Calculated properties

hexagonal Hf3Co2Au3 [P-62m], point defect Li(Au), on 1 of 9 sublattice sites / DFT (PBEsol) / DOS within ~0.4 eV of E_F 0.649 states/eV per atom
rhombohedral Ca4Ag2AuBi [R-3m] / HISS / DOS within ~0.4 eV of E_F 0.394 states/eV per atom / Voigt–Reuss–Hill shear modulus 18.36 GPa / aggregate Young's modulus Y (VRH) 47.23 GPa / C11 69.26 GPa / C12 28.84 GPa / C13 23.68 GPa
Ta5Nb3C4 [Cm], W substituting for Nb (site 1 of 3), 11.1% W / HSE06 hybrid DFT / DOS within ~0.4 eV of E_F 0.229 states/eV per atom
tetragonal Ca2Pt3AlGe4 [P-4m2], neutral point defect Ca(i), supercell of 30 atoms / r²SCAN+SOC / DOS within ~0.4 eV of E_F 0.334 states/eV per atom
tetragonal Y2Au3AgGa4 [P-4m2], neutral point defect Au(Y), supercell of 30 atoms / HISS / DOS within ~0.4 eV of E_F 0.342 states/eV per atom
ordered Hf0.5Ti0.5TaSe4, 2D sheet / r2SCAN meta-GGA (remark: doubtful: the cell's symmetry or starting geometry may have kept it from a lower structure) / DOS within ~0.4 eV of E_F 0.395 states/eV per atom
tetragonal PdNi6 [I4/mmm] / r2SCAN meta-GGA / DOS within ~0.4 eV of E_F 1.196 states/eV per atom / DOS spin polarization near E_F -74.08 % / maximum site-projected spin moment 0.837 Bohr magnetons
CrWN2 [Cm] / DFT (PBEsol) / DOS within ~0.4 eV of E_F 0.459 states/eV per atom / maximum site-projected spin moment 2.070 Bohr magnetons